Within rev-vdW-DF2, CH$_{2}$CHC(CCH)CHC(ads) on Ru(10-15) is found to have a sum of net atomic Bader charges over the adsorbate of -1.44 e, an adsorption-induced work function shift Δφ for a surface area of 1.35 nm² per adsorbate of -0.47 eV and an ω$_{max}$ of the adsorbate (harmonic) of 3081 cm^-1.
Within r2SCAN+rVV10, EtNH2 adsorbed on Si(100)-(2×1), with one OH and one H on each dimer, and every OH on the same side of the row (coverage 0.85 per nm², intact) is found to have an adsorbate charge state from Bader charge analysis (net charge, electron gain negative) of 0.08 e and a vacuum energy level shift on adsorption of -0.19 eV.